[HSE06+BSE] cubic GeZrO3 (space group Pm-3m): R(589 nm) = 26.01 %, optical constant n at 589 nm = 3.081